{"formula": "Sc in place of Al paired with O in place of N at the 180° domain wall on (21-30) in wurtzite AlN", "case": "an IDB* with a kink every 2½ cells, whose step moves those kinks, charge +1, defect at (0.333, 0.667, 0) and (-0.333, 0.333, 0) of the non-polar parent's cell, one defect per 82 Å² of wall", "xc": "PBEsol on r2SCAN+rVV10 geometries", "remark": "not checked against measurements", "domain-wall motion barrier without the defect, for the same wall area [eV]": 0.940}
{"formula": "Ta(110) (clean surface)", "case": "ordered monolayer of the phosphonic acid C4H11O3P (R-PO(OH)2 → RPO3H* + ½ H2, R = butyl), 4.35 molecules per nm², 1 per cell", "xc": "rev-vdW-DF2", "remark": "this kind of calculation missed its lab check", "SAM thickness (uncoated surface's top atom to molecules' top atom, H atoms excluded) [angstrom]": 7.6}